Crystal	Symmetry	System	Method	Remark	Result
Pt4NiCuAl9	Cm, #8	neutral platinum vacancy (V_Pt) (site 1 of 4), vs. pure elements, 45 atoms/cell	HSE06 hybrid DFT	doubtful: it includes the strain energy of another functional's geometry	energy of formation 2.2 eV
D019 MoIr3	-	substitutional cobalt impurity at the molybdenum site (Co_Mo), 16.7% Co substitution	SOGGA11	-	N(E) within ~0.4 eV of EF 0.705 states/eV per atom; spin polarization ratio near the Fermi energy -9.42 %; net spin magnetisation per cell 3.055 μ_B; maximum local spin moment 1.975 μ_B
Cd4Hg6Se4Te5S	Pm, #6	-	r2SCAN meta-GGA	-	Cd2Hg3Se2Te3–Cd2Hg3Se2S3 mixing energy (R3m endmembers as reference) -6.358 meV/atom
B4C2SeS	I-4, #82	-	DD-r2SCANH	-	calculated energy gap 2.0 eV